Relaxed structures from a DFT study of an adatom of Cs on free-standing monolayer 2H-MoS2

They can include metastable forms and reference structures, such as a clean host or a free molecule. Learned potentials proposed many of the starting structures, and made any amorphous part.

A slab (CsMo36S72, charge +1), relaxed in r2SCAN+rVV10:
109
Lattice="19.0338 0 0 -9.5169 16.4837 0 0 0 19" pbc="T T F"
S 0.001 1.829 6.433
S 3.174 1.832 6.425
S 6.344 1.832 6.417
S 9.518 1.832 6.413
S 12.691 1.833 6.417
S 15.861 1.832 6.425
S -1.588 4.576 6.419
S 1.588 4.576 6.419
S 4.76 4.577 6.416
S 7.932 4.578 6.412
S 11.103 4.579 6.413
S 14.274 4.577 6.417
S -3.174 7.324 6.412
S 0 7.323 6.412
S 3.174 7.324 6.411
S 6.346 7.325 6.412
S 9.517 7.325 6.412
S 12.688 7.325 6.413
S -4.761 10.073 6.413
S -1.587 10.073 6.41
S 1.587 10.073 6.409
S 4.761 10.073 6.412
S 7.933 10.073 6.417
S 11.101 10.073 6.418
S -6.347 12.82 6.421
S -3.175 12.822 6.414
S 0.001 12.822 6.41
S 3.176 12.823 6.413
S 6.348 12.821 6.42
S 9.518 12.819 6.426
S -7.932 15.568 6.434
S -4.76 15.57 6.421
S -1.587 15.57 6.414
S 1.588 15.57 6.413
S 4.761 15.57 6.42
S 7.933 15.568 6.434
Mo 0 0 7.991
Mo 3.178 0.003 7.983
Mo 6.347 0.001 7.974
Mo 9.517 0.001 7.969
Mo 12.688 0.001 7.973
Mo 15.857 0.003 7.983
Mo 4.762 2.749 7.978
Mo 7.933 2.748 7.97
Mo 11.102 2.748 7.971
Mo 14.272 2.749 7.978
Mo 1.593 2.75 7.982
Mo 17.443 2.751 7.982
Mo -3.174 5.496 7.973
Mo 0 5.495 7.973
Mo 3.175 5.496 7.972
Mo 6.347 5.495 7.97
Mo 9.517 5.494 7.969
Mo 12.688 5.495 7.97
Mo -4.759 8.241 7.969
Mo -1.587 8.242 7.967
Mo 1.587 8.242 7.966
Mo 4.76 8.241 7.968
Mo 7.931 8.239 7.97
Mo 11.103 8.24 7.971
Mo -3.173 10.989 7.968
Mo 0 10.989 7.965
Mo 3.173 10.989 7.967
Mo 6.345 10.986 7.973
Mo 9.517 10.984 7.978
Mo 12.689 10.986 7.974
Mo -4.758 13.736 7.976
Mo -1.585 13.737 7.969
Mo 1.587 13.737 7.968
Mo 4.759 13.736 7.974
Mo 7.931 13.73 7.983
Mo 11.104 13.729 7.984
S 0.001 1.845 9.537
S 3.18 1.836 9.538
S 6.351 1.833 9.53
S 9.517 1.832 9.526
S 12.684 1.833 9.53
S 15.855 1.836 9.538
S -1.589 4.587 9.531
S 1.59 4.587 9.531
S 4.763 4.584 9.529
S 7.933 4.58 9.526
S 11.102 4.58 9.526
S 14.271 4.584 9.529
S -3.173 7.329 9.525
S 0 7.33 9.524
S 3.173 7.329 9.524
S 6.345 7.325 9.525
S 9.517 7.323 9.526
S 12.689 7.326 9.526
S -4.756 10.07 9.526
S -1.585 10.074 9.522
S 1.586 10.073 9.522
S 4.756 10.07 9.525
S 7.929 10.066 9.53
S 11.105 10.066 9.53
S -6.339 12.813 9.533
S -3.168 12.819 9.526
S 0.001 12.819 9.523
S 3.17 12.819 9.525
S 6.339 12.813 9.532
S 9.517 12.811 9.539
S -7.92 15.561 9.538
S -4.749 15.567 9.533
S -1.582 15.567 9.526
S 1.584 15.567 9.526
S 4.751 15.567 9.532
S 7.92 15.561 9.538
Cs 0.001 0.006 12.591

A slab (CsMo36S72, net moment 1 μB), relaxed in r2SCAN+rVV10:
109
Lattice="19.0338 0 0 -9.5169 16.4837 0 0 0 19" pbc="T T F"
S 0 1.835 6.51
S 3.181 1.835 6.507
S 6.35 1.834 6.514
S 9.517 1.833 6.515
S 12.686 1.833 6.514
S 15.855 1.837 6.506
S -1.591 4.583 6.507
S 1.591 4.584 6.507
S 4.763 4.582 6.513
S 7.933 4.578 6.516
S 11.102 4.579 6.516
S 14.27 4.582 6.514
S -3.173 7.329 6.512
S -0.001 7.329 6.511
S 3.174 7.328 6.511
S 6.347 7.324 6.514
S 9.516 7.323 6.516
S 12.687 7.325 6.515
S -4.758 10.071 6.513
S -1.586 10.074 6.513
S 1.586 10.074 6.512
S 4.757 10.072 6.512
S 7.931 10.067 6.514
S 11.103 10.068 6.514
S -6.342 12.813 6.509
S -3.17 12.82 6.513
S 0.001 12.821 6.513
S 3.171 12.82 6.511
S 6.343 12.815 6.508
S 9.517 12.811 6.508
S -7.926 15.566 6.512
S -4.753 15.569 6.509
S -1.584 15.567 6.513
S 1.584 15.568 6.512
S 4.753 15.569 6.508
S 7.929 15.565 6.511
Mo 0 0 8.061
Mo 3.183 0.006 8.06
Mo 6.349 -0.001 8.066
Mo 9.517 0 8.068
Mo 12.686 0 8.065
Mo 15.854 0.006 8.059
Mo 7.933 2.748 8.07
Mo 11.103 2.748 8.07
Mo 14.272 2.75 8.067
Mo 1.598 2.753 8.058
Mo 4.763 2.75 8.067
Mo 17.439 2.754 8.058
Mo -3.174 5.498 8.065
Mo -0.001 5.495 8.062
Mo 3.175 5.498 8.064
Mo 6.347 5.494 8.069
Mo 9.517 5.493 8.072
Mo 12.687 5.496 8.07
Mo -4.759 8.241 8.068
Mo -1.587 8.243 8.066
Mo 1.587 8.242 8.065
Mo 4.759 8.241 8.067
Mo 7.931 8.238 8.07
Mo 11.102 8.239 8.07
Mo -6.343 10.984 8.066
Mo -3.172 10.988 8.067
Mo 0 10.989 8.067
Mo 3.172 10.989 8.066
Mo 6.343 10.985 8.065
Mo 9.517 10.984 8.068
Mo -4.757 13.736 8.064
Mo -1.584 13.736 8.067
Mo 1.587 13.737 8.067
Mo 4.759 13.736 8.063
Mo 7.93 13.725 8.059
Mo 11.104 13.725 8.06
S 0 1.848 9.602
S 3.176 1.833 9.618
S 6.349 1.832 9.621
S 9.517 1.831 9.623
S 12.687 1.83 9.621
S 15.861 1.835 9.617
S -1.589 4.582 9.615
S 1.59 4.582 9.614
S 4.759 4.583 9.621
S 7.931 4.578 9.625
S 11.104 4.579 9.625
S 14.273 4.582 9.62
S -3.171 7.327 9.621
S 0 7.326 9.617
S 3.172 7.327 9.62
S 6.345 7.326 9.622
S 9.516 7.325 9.625
S 12.689 7.326 9.623
S -4.758 10.072 9.622
S -1.586 10.073 9.621
S 1.587 10.073 9.62
S 4.756 10.073 9.62
S 7.929 10.069 9.621
S 11.105 10.07 9.622
S -6.343 12.814 9.616
S -3.171 12.821 9.619
S 0.001 12.821 9.621
S 3.173 12.82 9.618
S 6.344 12.816 9.616
S 9.516 12.817 9.618
S -7.916 15.561 9.603
S -4.755 15.569 9.617
S -1.585 15.566 9.621
S 1.586 15.567 9.621
S 4.755 15.569 9.615
S 7.918 15.559 9.603
Cs 0.005 0.007 12.494

A slab (CsMo36S72, charge -1, net moment 2 μB), relaxed in r2SCAN+rVV10:
109
Lattice="19.0338 0 0 -9.5169 16.4837 0 0 0 19" pbc="T T F"
S 0 1.835 6.579
S 3.183 1.837 6.573
S 6.35 1.835 6.58
S 9.517 1.833 6.581
S 12.685 1.835 6.58
S 15.852 1.837 6.574
S -1.59 4.586 6.574
S 1.59 4.586 6.574
S 4.764 4.582 6.58
S 7.933 4.579 6.582
S 11.101 4.58 6.582
S 14.27 4.582 6.58
S -3.174 7.329 6.578
S 0 7.33 6.576
S 3.174 7.329 6.577
S 6.347 7.325 6.58
S 9.517 7.323 6.582
S 12.687 7.325 6.581
S -4.758 10.071 6.578
S -1.586 10.074 6.577
S 1.586 10.074 6.577
S 4.758 10.07 6.578
S 7.931 10.067 6.58
S 11.103 10.067 6.58
S -6.34 12.813 6.574
S -3.169 12.819 6.577
S 0 12.82 6.577
S 3.169 12.819 6.576
S 6.34 12.813 6.574
S 9.517 12.809 6.574
S -7.927 15.565 6.579
S -4.75 15.568 6.574
S -1.583 15.568 6.578
S 1.584 15.569 6.578
S 4.751 15.568 6.574
S 7.928 15.565 6.579
Mo 0 0 8.126
Mo 3.186 0.006 8.122
Mo 6.35 0.001 8.13
Mo 9.517 0.001 8.131
Mo 12.685 0.001 8.13
Mo 15.848 0.006 8.122
Mo 7.934 2.749 8.134
Mo 11.101 2.749 8.134
Mo 1.599 2.756 8.122
Mo 4.765 2.751 8.132
Mo 14.27 2.751 8.132
Mo 17.436 2.756 8.122
Mo -3.175 5.499 8.129
Mo 0 5.499 8.126
Mo 3.176 5.499 8.129
Mo 6.348 5.495 8.133
Mo 9.517 5.494 8.135
Mo 12.687 5.496 8.134
Mo -4.759 8.242 8.131
Mo -1.586 8.243 8.129
Mo 1.586 8.243 8.129
Mo 4.759 8.241 8.131
Mo 7.931 8.239 8.134
Mo 11.103 8.239 8.134
Mo -6.343 10.984 8.13
Mo -3.171 10.988 8.129
Mo 0 10.989 8.129
Mo 3.171 10.988 8.129
Mo 6.343 10.984 8.129
Mo 9.517 10.982 8.133
Mo -4.755 13.735 8.127
Mo -1.585 13.736 8.129
Mo 1.585 13.736 8.129
Mo 4.755 13.734 8.127
Mo 7.929 13.721 8.123
Mo 11.105 13.721 8.122
S 3.178 1.834 9.679
S 6.349 1.832 9.683
S 9.517 1.831 9.685
S 12.686 1.832 9.683
S 15.857 1.834 9.679
S 0.001 1.854 9.659
S -1.588 4.585 9.677
S 1.589 4.585 9.676
S 4.761 4.582 9.683
S 7.932 4.579 9.687
S 11.102 4.579 9.687
S 14.274 4.582 9.683
S -3.172 7.328 9.682
S 0 7.328 9.679
S 3.172 7.328 9.681
S 6.344 7.326 9.685
S 9.517 7.325 9.687
S 12.69 7.326 9.685
S -4.756 10.072 9.682
S -1.585 10.074 9.681
S 1.586 10.073 9.681
S 4.757 10.072 9.682
S 7.929 10.069 9.684
S 11.105 10.07 9.684
S -6.34 12.815 9.677
S -3.171 12.82 9.68
S 0 12.82 9.681
S 3.171 12.82 9.679
S 6.341 12.815 9.677
S 9.517 12.815 9.679
S -7.911 15.556 9.659
S -4.752 15.567 9.677
S -1.584 15.567 9.682
S 1.585 15.567 9.682
S 4.753 15.567 9.677
S 7.911 15.556 9.66
Cs 0 0.002 12.427

A slab (CsMo36S72, charge -2, net moment 1 μB), relaxed in r2SCAN+rVV10:
109
Lattice="19.0338 0 0 -9.5169 16.4837 0 0 0 19" pbc="T T F"
S 3.18 1.835 6.547
S 15.852 1.835 6.547
S -1.591 4.583 6.548
S 1.589 4.583 6.548
S -3.174 7.327 6.55
S -0.001 7.328 6.548
S 3.172 7.327 6.55
S -4.758 10.07 6.55
S -1.587 10.072 6.548
S 1.585 10.072 6.548
S 4.757 10.07 6.55
S -6.343 12.814 6.548
S -3.171 12.818 6.549
S -0.001 12.82 6.548
S 3.169 12.818 6.549
S 6.341 12.814 6.548
S 9.516 12.81 6.547
S -4.753 15.567 6.548
S -1.585 15.567 6.55
S 1.583 15.567 6.55
S 4.751 15.568 6.548
S -0.001 1.835 6.554
S 6.348 1.833 6.553
S 9.516 1.833 6.552
S 12.684 1.833 6.553
S 4.762 4.58 6.553
S 7.931 4.579 6.553
S 11.101 4.578 6.553
S 14.27 4.58 6.553
S 6.346 7.324 6.552
S 9.516 7.324 6.553
S 12.687 7.324 6.552
S 7.93 10.068 6.553
S 11.102 10.067 6.553
S -7.928 15.565 6.554
S 7.927 15.565 6.555
Mo 0 -0.001 8.101
Mo 3.184 0.007 8.096
Mo 6.349 -0.001 8.101
Mo 9.516 0.001 8.101
Mo 12.683 -0.001 8.101
Mo 15.848 0.007 8.096
Mo 4.761 2.748 8.104
Mo 7.933 2.748 8.104
Mo 11.099 2.748 8.104
Mo 14.271 2.748 8.104
Mo 1.599 2.753 8.096
Mo 17.433 2.753 8.096
Mo -3.176 5.498 8.101
Mo -0.001 5.497 8.099
Mo 3.174 5.498 8.101
Mo 6.346 5.496 8.104
Mo 9.516 5.494 8.104
Mo 12.686 5.496 8.104
Mo -1.586 8.242 8.1
Mo 1.585 8.242 8.1
Mo 4.759 8.24 8.101
Mo 7.93 8.237 8.104
Mo 11.103 8.238 8.104
Mo 14.273 8.24 8.101
Mo -6.343 10.984 8.101
Mo -3.172 10.988 8.1
Mo -0.001 10.988 8.099
Mo 3.17 10.988 8.1
Mo 6.341 10.984 8.101
Mo 9.516 10.984 8.104
Mo -4.756 13.733 8.099
Mo -1.586 13.734 8.1
Mo 1.584 13.734 8.1
Mo 4.754 13.734 8.099
Mo 7.931 13.72 8.096
Mo 11.102 13.72 8.096
S -0.001 1.851 9.635
S -1.59 4.583 9.648
S 1.588 4.583 9.648
S -0.001 7.328 9.65
S -6.342 12.814 9.648
S -3.171 12.818 9.65
S 3.169 12.819 9.65
S 6.34 12.814 9.648
S -7.914 15.556 9.635
S -4.753 15.567 9.648
S 4.751 15.567 9.648
S 7.912 15.557 9.635
S 3.177 1.834 9.653
S 6.348 1.83 9.653
S 9.516 1.83 9.654
S 12.683 1.831 9.653
S 15.856 1.833 9.653
S 4.76 4.582 9.653
S 7.931 4.578 9.655
S 11.102 4.578 9.655
S 14.272 4.582 9.653
S -3.173 7.328 9.651
S 3.171 7.328 9.651
S 6.344 7.325 9.654
S 9.516 7.325 9.655
S 12.689 7.325 9.654
S -4.757 10.072 9.651
S -1.586 10.073 9.651
S 1.585 10.073 9.651
S 4.755 10.071 9.651
S 7.927 10.068 9.653
S 11.105 10.068 9.653
S -0.001 12.819 9.651
S 9.516 12.814 9.653
S -1.585 15.565 9.651
S 1.583 15.565 9.651
Cs 0.002 0 12.453

A slab (CsMo36S72, charge +1), relaxed in HSE06:
109
Lattice="18.902 0 0 -9.451 16.3696 0 0 0 19" pbc="T T F"
S 0.001 1.819 6.404
S 3.153 1.82 6.398
S 6.302 1.821 6.395
S 9.452 1.82 6.394
S 12.601 1.821 6.395
S 15.75 1.821 6.398
S -1.577 4.547 6.396
S 1.577 4.547 6.396
S 4.728 4.547 6.395
S 7.877 4.547 6.394
S 11.026 4.548 6.394
S 14.174 4.547 6.395
S -3.152 7.275 6.393
S 0 7.275 6.393
S 3.152 7.275 6.393
S 6.302 7.275 6.393
S 9.451 7.274 6.394
S 12.6 7.275 6.394
S -4.727 10.003 6.394
S -1.576 10.004 6.392
S 1.576 10.004 6.392
S 4.727 10.003 6.393
S 7.877 10.002 6.395
S 11.025 10.002 6.396
S -6.302 12.73 6.397
S -3.151 12.732 6.394
S 0 12.733 6.393
S 3.151 12.732 6.393
S 6.302 12.73 6.396
S 9.451 12.729 6.399
S -7.876 15.46 6.405
S -4.725 15.462 6.397
S -1.575 15.462 6.394
S 1.575 15.462 6.393
S 4.725 15.462 6.396
S 7.876 15.46 6.404
Mo 3.156 0.003 7.948
Mo 6.303 0.001 7.944
Mo 9.451 0.001 7.942
Mo 12.6 0.001 7.943
Mo 15.747 0.003 7.947
Mo 1.581 2.732 7.947
Mo 4.729 2.73 7.946
Mo 7.878 2.729 7.943
Mo 11.026 2.729 7.943
Mo 14.174 2.731 7.946
Mo 17.322 2.732 7.947
Mo -3.152 5.458 7.943
Mo 0 5.458 7.942
Mo 3.153 5.458 7.943
Mo 6.303 5.457 7.943
Mo 9.451 5.456 7.943
Mo 12.6 5.457 7.943
Mo -4.727 8.185 7.942
Mo -1.576 8.185 7.941
Mo 1.576 8.185 7.94
Mo 4.727 8.184 7.942
Mo 7.876 8.183 7.943
Mo 11.026 8.183 7.943
Mo -6.301 10.911 7.944
Mo -3.151 10.913 7.941
Mo 0 10.913 7.94
Mo 3.151 10.913 7.941
Mo 6.301 10.911 7.943
Mo 9.451 10.909 7.947
Mo -4.725 13.641 7.944
Mo -1.575 13.642 7.941
Mo 1.575 13.642 7.941
Mo 4.725 13.641 7.943
Mo 7.876 13.635 7.948
Mo 11.027 13.635 7.948
Mo 0 0 7.951
S 0.001 1.829 9.492
S 3.157 1.823 9.494
S 6.306 1.82 9.492
S 9.452 1.819 9.491
S 12.597 1.82 9.492
S 15.746 1.823 9.494
S 7.877 4.548 9.491
S 11.025 4.548 9.491
S -1.577 4.554 9.491
S 1.578 4.554 9.491
S 4.729 4.551 9.492
S 14.174 4.551 9.492
S -3.151 7.278 9.49
S 0 7.278 9.489
S 3.151 7.277 9.489
S 6.301 7.275 9.491
S 9.451 7.274 9.491
S 12.601 7.275 9.491
S -4.724 10.002 9.49
S -1.575 10.004 9.489
S 1.575 10.004 9.488
S 4.724 10.002 9.49
S 7.874 9.999 9.492
S 11.027 9.999 9.492
S -6.296 12.726 9.492
S -3.148 12.731 9.49
S 0.001 12.732 9.489
S 3.149 12.731 9.489
S 6.296 12.726 9.491
S 9.451 12.725 9.495
S -7.867 15.455 9.493
S -4.718 15.459 9.492
S -1.573 15.46 9.49
S 1.573 15.46 9.49
S 4.719 15.459 9.491
S 7.867 15.455 9.493
Cs 0.001 0.001 12.608

A slab (CsMo36S72, net moment 1 μB), relaxed in HSE06:
109
Lattice="18.902 0 0 -9.451 16.3696 0 0 0 19" pbc="T T F"
S 0.001 1.823 6.517
S 3.156 1.822 6.51
S 6.305 1.819 6.511
S 9.452 1.82 6.509
S 12.598 1.82 6.511
S 15.746 1.821 6.51
S -1.579 4.55 6.509
S 1.58 4.549 6.508
S 4.73 4.549 6.511
S 7.877 4.547 6.509
S 11.026 4.547 6.509
S 14.174 4.55 6.51
S -3.151 7.276 6.507
S 0 7.276 6.507
S 3.151 7.276 6.507
S 6.303 7.273 6.509
S 9.452 7.274 6.509
S 12.599 7.275 6.509
S -4.724 10.003 6.507
S -1.576 10.004 6.506
S 1.576 10.003 6.506
S 4.725 10.003 6.507
S 7.875 9.999 6.51
S 11.026 9.999 6.511
S -6.301 12.727 6.509
S -3.15 12.732 6.508
S 0.001 12.733 6.506
S 3.15 12.732 6.508
S 6.301 12.727 6.509
S 9.452 12.725 6.51
S -7.873 15.457 6.518
S -4.721 15.462 6.509
S -1.574 15.46 6.507
S 1.575 15.459 6.507
S 4.723 15.463 6.509
S 7.873 15.459 6.517
Mo 0.001 0 8.059
Mo 3.16 0.006 8.056
Mo 6.306 -0.001 8.055
Mo 9.452 0 8.054
Mo 12.598 -0.001 8.055
Mo 15.742 0.006 8.056
Mo 1.586 2.735 8.055
Mo 4.731 2.73 8.058
Mo 7.879 2.729 8.056
Mo 11.025 2.729 8.056
Mo 14.173 2.732 8.058
Mo 17.317 2.734 8.055
Mo -3.152 5.461 8.055
Mo 0.001 5.457 8.053
Mo 3.152 5.46 8.054
Mo 6.304 5.457 8.056
Mo 9.451 5.456 8.056
Mo 12.599 5.458 8.056
Mo -4.726 8.185 8.054
Mo -1.576 8.186 8.052
Mo 1.576 8.186 8.052
Mo 4.726 8.184 8.054
Mo 7.876 8.182 8.056
Mo 11.026 8.182 8.056
Mo -6.298 10.909 8.055
Mo -3.149 10.912 8.053
Mo 0 10.913 8.052
Mo 3.15 10.912 8.052
Mo 6.298 10.909 8.055
Mo 9.45 10.907 8.058
Mo -4.726 13.64 8.054
Mo -1.574 13.641 8.053
Mo 1.574 13.641 8.053
Mo 4.725 13.642 8.054
Mo 7.876 13.629 8.056
Mo 11.027 13.629 8.056
S 0.002 1.836 9.591
S 3.157 1.823 9.602
S 6.308 1.818 9.601
S 9.452 1.819 9.601
S 12.596 1.819 9.601
S 15.746 1.822 9.602
S 7.877 4.547 9.602
S 11.026 4.547 9.602
S -1.579 4.554 9.598
S 1.58 4.553 9.599
S 4.73 4.553 9.6
S 14.174 4.554 9.601
S -3.15 7.278 9.599
S 0 7.278 9.597
S 3.149 7.278 9.599
S 6.301 7.274 9.601
S 9.451 7.274 9.602
S 12.601 7.275 9.601
S -4.722 10.003 9.6
S -1.575 10.004 9.598
S 1.575 10.004 9.598
S 4.723 10.002 9.599
S 7.872 9.998 9.601
S 11.029 9.997 9.601
S -6.298 12.725 9.6
S -3.148 12.73 9.598
S 0.001 12.732 9.598
S 3.148 12.731 9.597
S 6.298 12.724 9.599
S 9.452 12.724 9.603
S -7.862 15.451 9.592
S -4.718 15.461 9.599
S -1.573 15.458 9.6
S 1.573 15.457 9.6
S 4.719 15.461 9.6
S 7.862 15.452 9.592
Cs 0.002 0.005 12.494

A slab (CsMo36S72, charge +1), relaxed in rev-vdW-DF2:
109
Lattice="19.0201 0 0 -9.5101 16.4719 0 0 0 19" pbc="T T F"
S 0 1.828 6.421
S 3.172 1.831 6.413
S 6.34 1.832 6.405
S 9.51 1.832 6.401
S 12.681 1.832 6.405
S 15.849 1.831 6.413
S -1.587 4.573 6.407
S 1.586 4.573 6.407
S 4.756 4.574 6.404
S 7.926 4.575 6.4
S 11.095 4.576 6.401
S 14.264 4.575 6.405
S -3.172 7.32 6.4
S -0.001 7.318 6.4
S 3.171 7.319 6.399
S 6.342 7.32 6.4
S 9.51 7.32 6.4
S 12.679 7.321 6.401
S -4.758 10.067 6.402
S -1.586 10.066 6.398
S 1.586 10.066 6.397
S 4.757 10.066 6.4
S 7.927 10.066 6.405
S 11.093 10.066 6.405
S -6.343 12.812 6.409
S -3.173 12.814 6.402
S 0 12.813 6.398
S 3.173 12.814 6.401
S 6.343 12.812 6.408
S 9.511 12.81 6.414
S -7.926 15.557 6.422
S -4.757 15.559 6.409
S -1.586 15.559 6.402
S 1.586 15.559 6.401
S 4.758 15.56 6.408
S 7.927 15.558 6.422
Mo 0 0 7.991
Mo 3.175 0.004 7.983
Mo 6.342 0.002 7.974
Mo 9.51 0.001 7.969
Mo 12.679 0.002 7.973
Mo 15.846 0.004 7.983
Mo 1.591 2.749 7.982
Mo 4.759 2.748 7.978
Mo 7.927 2.747 7.97
Mo 11.094 2.747 7.97
Mo 14.262 2.748 7.978
Mo 17.43 2.749 7.982
Mo -3.172 5.492 7.973
Mo 0 5.491 7.973
Mo 3.173 5.492 7.972
Mo 6.342 5.491 7.97
Mo 9.51 5.49 7.969
Mo 12.678 5.492 7.97
Mo -4.756 8.236 7.969
Mo -1.586 8.236 7.967
Mo 1.586 8.236 7.966
Mo 4.756 8.236 7.968
Mo 7.925 8.234 7.97
Mo 11.094 8.234 7.971
Mo -3.171 10.981 7.968
Mo 0 10.982 7.965
Mo 3.17 10.981 7.967
Mo 6.34 10.979 7.973
Mo 9.51 10.977 7.978
Mo 12.68 10.979 7.974
Mo -4.755 13.726 7.976
Mo -1.585 13.727 7.968
Mo 1.585 13.728 7.968
Mo 4.755 13.727 7.974
Mo 7.925 13.72 7.983
Mo 11.096 13.72 7.984
S 0.001 1.844 9.549
S 6.346 1.832 9.542
S 9.51 1.831 9.538
S 12.674 1.832 9.542
S 15.843 1.836 9.55
S -1.588 4.585 9.543
S 1.589 4.584 9.543
S 4.759 4.581 9.541
S 7.927 4.577 9.538
S 11.093 4.577 9.538
S 14.261 4.581 9.541
S -3.171 7.324 9.537
S 0 7.325 9.536
S 3.171 7.324 9.536
S 6.34 7.321 9.537
S 9.51 7.318 9.538
S 12.68 7.321 9.538
S -4.753 10.064 9.538
S -1.584 10.067 9.534
S 1.584 10.067 9.534
S 4.752 10.064 9.537
S 7.923 10.059 9.542
S 11.096 10.059 9.542
S -6.334 12.804 9.545
S -3.166 12.81 9.538
S 0.001 12.811 9.535
S 3.167 12.81 9.537
S 6.335 12.804 9.544
S -7.914 15.551 9.55
S -4.746 15.556 9.545
S -1.582 15.556 9.538
S 1.582 15.556 9.538
S 4.747 15.556 9.544
S 7.914 15.551 9.55
S 3.177 1.836 9.55
S 9.51 12.803 9.551
Cs 0.001 0.005 12.603

A slab (CsMo36S72, net moment 1 μB), relaxed in rev-vdW-DF2:
109
Lattice="19.0201 0 0 -9.5101 16.4719 0 0 0 19" pbc="T T F"
S 0 1.833 6.507
S 3.176 1.833 6.5
S 6.344 1.832 6.501
S 9.51 1.833 6.5
S 12.677 1.832 6.501
S 15.845 1.834 6.5
S -1.589 4.578 6.498
S 1.589 4.579 6.498
S 4.758 4.578 6.5
S 7.926 4.575 6.499
S 11.095 4.576 6.5
S 14.261 4.578 6.502
S -3.171 7.323 6.499
S -0.001 7.323 6.498
S 3.171 7.322 6.497
S 6.343 7.32 6.499
S 9.51 7.32 6.501
S 12.678 7.32 6.501
S -4.756 10.066 6.501
S -1.586 10.066 6.499
S 1.585 10.067 6.498
S 4.755 10.066 6.498
S 7.926 10.062 6.502
S 11.096 10.063 6.503
S -6.339 12.806 6.502
S -3.169 12.811 6.501
S 0 12.813 6.499
S 3.169 12.811 6.499
S 6.34 12.807 6.5
S 9.51 12.805 6.502
S -7.922 15.555 6.508
S -4.751 15.558 6.5
S -1.584 15.556 6.5
S 1.584 15.558 6.499
S 4.751 15.559 6.5
S 7.923 15.555 6.508
Mo 0 0 8.071
Mo 3.181 0.005 8.066
Mo 6.344 0 8.067
Mo 9.51 0.001 8.066
Mo 12.676 0.001 8.067
Mo 15.841 0.006 8.066
Mo 4.76 2.749 8.068
Mo 7.927 2.747 8.067
Mo 11.093 2.747 8.067
Mo 14.261 2.748 8.069
Mo 1.595 2.752 8.064
Mo 17.426 2.752 8.065
Mo -3.172 5.494 8.066
Mo -0.001 5.493 8.064
Mo 3.173 5.494 8.064
Mo 6.343 5.491 8.066
Mo 9.51 5.491 8.067
Mo 12.678 5.492 8.068
Mo -4.756 8.236 8.067
Mo -1.586 8.237 8.065
Mo 1.586 8.237 8.063
Mo 4.756 8.236 8.064
Mo 7.925 8.233 8.067
Mo 11.094 8.233 8.068
Mo -6.339 10.977 8.069
Mo -3.17 10.98 8.067
Mo 0 10.982 8.065
Mo 3.17 10.981 8.064
Mo 6.338 10.978 8.066
Mo 9.51 10.976 8.071
Mo -4.753 13.726 8.067
Mo -1.584 13.727 8.066
Mo 1.584 13.727 8.065
Mo 4.754 13.726 8.065
Mo 7.924 13.715 8.067
Mo 11.095 13.715 8.067
S 3.176 1.834 9.634
S 6.346 1.832 9.633
S 9.51 1.832 9.633
S 12.675 1.831 9.633
S 15.846 1.835 9.634
S 0 1.85 9.622
S -1.588 4.582 9.63
S 1.589 4.583 9.629
S 4.758 4.581 9.631
S 7.926 4.576 9.633
S 11.094 4.576 9.634
S 14.262 4.58 9.633
S -3.169 7.323 9.632
S 0 7.324 9.629
S 3.17 7.323 9.63
S 6.34 7.32 9.632
S 9.509 7.319 9.634
S 12.679 7.32 9.634
S -4.753 10.065 9.634
S -1.584 10.066 9.631
S 1.586 10.066 9.63
S 4.752 10.065 9.631
S 7.922 10.06 9.633
S 11.097 10.061 9.635
S -6.337 12.805 9.633
S -3.167 12.811 9.632
S 0 12.812 9.631
S 3.168 12.81 9.63
S 6.336 12.805 9.631
S 9.509 12.805 9.636
S -7.908 15.548 9.623
S 7.909 15.547 9.623
S -4.748 15.558 9.632
S -1.583 15.556 9.632
S 1.584 15.556 9.632
S 4.748 15.557 9.631
Cs 0 0.001 12.503
